{"formula": "Hf1 O3 Tl2", "sg": "P21/m, No. 11", "xc": "r²SCAN", "energy of formation [eV/atom]": -2.19}
{"formula": "Lu1 Os1 Tm1(011) surface", "sg": "Pnma, No. 62", "xc": "r²SCAN", "work function [eV]": 2.97}
{"formula": "Ge3 Ta5", "sg": "I4/mcm, No. 140", "case": "neutral Ta vacancy (VTa)", "xc": "r²SCAN", "change of the net moment by a vacancy [μB]": 0.00}
{"formula": "O22 Ti13", "sg": "P-1, No. 2", "xc": "r²SCAN", "energy of formation [eV/atom]": -3.24}
{"formula": "Dy2Ho2Ir3", "sg": "I213", "xc": "r²SCAN", "remark": "4f moments left out", "net moment [μB/atom]": 0.00}
{"formula": "Ag1 Rh1 Y1(100) surface", "sg": "Cmcm, No. 63", "xc": "r²SCAN", "surface energy [J/m2]": 1.31}
{"formula": "Al15 Ca4", "sg": "R-3m, No. 166", "xc": "r²SCAN", "volume [Å³/atom]": 19.8}
{"formula": "Cu1 Gd1 Zn2(010) surface", "sg": "Cmcm, No. 63", "xc": "r²SCAN", "adsorption energy of whole CH4 in r2SCAN [eV]": -0.20}
{"formula": "TaGeSi", "sg": "P3212", "case": "(10-11) surface", "xc": "r²SCAN", "surface energy [J/m2]": 1.82}
{"formula": "Sr2Ga2GeO7 melilite", "xc": "r2SCAN+rVV10", "mean surface energy of the equilibrium shape [J/m²]": 1.16, "flatness of the equilibrium shape": 1.309, "elongation of the equilibrium shape": 1, "formation energy of a 5 nm particle [eV per atom]": -2.412}
{"formula": "Al2 S2 Se2 Zn1(11-1) surface", "sg": "C2, No. 5", "xc": "r²SCAN", "remark": "may be polar", "surface energy [J/m2]": 0.58}
{"formula": "Bi1 Ga1 O3(010) surface", "sg": "Pnma, No. 62", "xc": "band alignment (HSE06, as a correction to r2SCAN+U+rVV10)", "remark": "about 1.0 eV less on a face of like energy", "barrier for electrons from CdTe by HSE06 at the most stable face [eV]": 2.34}
{"formula": "Ge4 S9(010) surface", "sg": "Pca21, No. 29", "xc": "r2SCAN+rVV10", "surface energy [J/m2]": 0.46}
{"formula": "Nb5Si3", "sg": "I4/mcm", "case": "(111) surface", "xc": "GGA-PBEsol", "work function [eV]": 4.16}
{"formula": "La4InTe3", "sg": "I4/mmm", "case": "pair: In Te", "xc": "PET-MAD, in a cluster expansion on structures that the potential relaxed and DFT didn't", "disordering temperature by a learned potential's cluster expansion [K]": 490, "temperature of full disorder by a learned potential's cluster expansion [K]": 550, "share of antisites at 1000 K by a learned potential's cluster expansion [%]": 75, "ordering energy by a learned potential's cluster expansion [meV per atom]": 26}
{"formula": "Al3 Re1 Y2", "sg": "R-3m, No. 166", "xc": "r2SCAN+rVV10", "volume [Å³/atom]": 19.2}